Simulation summary

| formula | space group | method | r2SCAN electron mean free path at 300 K [nm] |
|---|---|---|---|
| MgHfB4 | P6/mmm | phonons alone in r²SCAN, at 300 K | 28.3 |
| NaPd3Si2 | Imm2 | phonons alone in r²SCAN, at 300 K | 11.0 |